Simulation summary

Formula & Symmetry & System & Method & Remark & Result \\
\hline
Si & #227 & biaxial tension, ε_xx = ε_yy, σ_zz = 0, z ⊥ (100) & r2SCAN meta-GGA & - & min. phonon freq. (16% biaxial strain, small-supercell q-points, excl. Γ acoustic modes, imaginary if < 0) 3.69 THz \\
TiN & #225 & [100] tensile deformation with full transverse and shear relaxation & r2SCAN meta-GGA & past the first instability in r2SCAN & lowest normal-mode frequency of a small supercell at tensile strain ε = 10% (centre-of-mass translations omitted, negative for an unstable mode) -2.69 THz; lowest normal-mode frequency of a small supercell at tensile strain ε = 12.5% (centre-of-mass translations omitted, negative for an unstable mode) -6.32 THz \\
MoSi2 & #139 & C11b structure, [001] tension at a constant hydrostatic pressure of 4 GPa, other stress components relaxed, stress and strain relative to the hydrostatic state & r2SCAN meta-GGA & - & lowest normal-mode frequency of a small supercell at tensile strain ε = 10% (centre-of-mass translations omitted, negative for an unstable mode) -0.18 THz \\
C & Fd-3m & under a constant hydrostatic pressure of 4 GPa, in tension along [100], other stresses relaxed, stress and strain counted from the hydrostatic state & r2SCAN meta-GGA & past the first instability in r2SCAN & lowest normal-mode frequency of a small supercell at tensile strain ε = 32.5% (centre-of-mass translations omitted, negative for an unstable mode) 4.19 THz \\